Calculated properties

Compound & Symmetry & Method & Result \\
\hline
Mg6CoNi2 & C222 & PBE & mass per unit volume 3.46 g/cm3; formation energy ΔE$_{cp}$ relative to the most competing phases 16 meV atom⁻¹; cohesive energy (E$_{coh}$) 2.72 eV per atom; total density of states (TDOS) at E$_{F}$ 0.51 per eV per atom \\
NbFeGa intermetallic & Cmcm, No. 63 & r2SCAN & mass per unit volume 8.39 g/cm3; formation energy ΔE$_{cp}$ relative to the most competing phases 31 meV atom⁻¹; cohesive energy (E$_{coh}$) 4.92 eV per atom; total density of states (TDOS) at E$_{F}$ 0.63 per eV per atom \\
Ba$_{6}$Fe$_{3}$Ge$_{5}$Po$_{5}$ & R-3m, No. 166 & r2SCAN & mass per unit volume 6.22 g/cm3; formation energy ΔE$_{cp}$ relative to the most competing phases 34 meV atom⁻¹; cohesive energy (E$_{coh}$) 4.04 eV per atom; total density of states (TDOS) at E$_{F}$ 0.20 per eV per atom \\
RbAg3Te2 & C2/m & r2SCAN+rVV10 & mass per unit volume 6.55 g/cm3; formation energy ΔE$_{cp}$ relative to the most competing phases -29 meV atom⁻¹; cohesive energy (E$_{coh}$) 3.01 eV per atom \\
rubidium lithium selenide RbLiSe & P4/nmm, No. 129 & r2SCAN+rVV10 & mass per unit volume 3.65 g/cm3; formation energy ΔE$_{cp}$ relative to the most competing phases -52 meV atom⁻¹; cohesive energy (E$_{coh}$) 3.11 eV per atom \\
iron vanadium oxide Fe$_{3}$V$_{5}$O$_{12}$ & P1, No. 1 & r2SCAN+U & mass per unit volume 5.03 g/cm3; formation energy ΔE$_{cp}$ relative to the most competing phases 6 meV atom⁻¹ \\
CoIr3Be3 & R-3 & r2SCAN & mass per unit volume 14.35 g/cm3; formation energy ΔE$_{cp}$ relative to the most competing phases 67 meV atom⁻¹; cohesive energy (E$_{coh}$) 5.79 eV per atom; total density of states (TDOS) at E$_{F}$ 0.46 per eV per atom \\
magnesium cadmium sulfide Mg$_{3}$CdS$_{4}$ & Pmn2$_{1}$, No. 31 & r2SCAN & mass per unit volume 2.79 g/cm3; formation energy ΔE$_{cp}$ relative to the most competing phases 17 meV atom⁻¹; cohesive energy (E$_{coh}$) 3.70 eV per atom \\